DFT results

* BaRhAl$_{6}$ (#123): rSCAN V/N 20 Å³/atom
* PtCoO$_{2}$ delafossite, P = 5 GPa: LDA V/N 10 Å³/atom
* Mg$_{5}$Zn (#187): PET-MAD-S 1.6 (machine-learned potential) V/N 21 Å³/atom
* Be4TeS3 (Pm): MACE-MPA-0+D3(BJ) (machine-learned potential) V/N 17 Å³/atom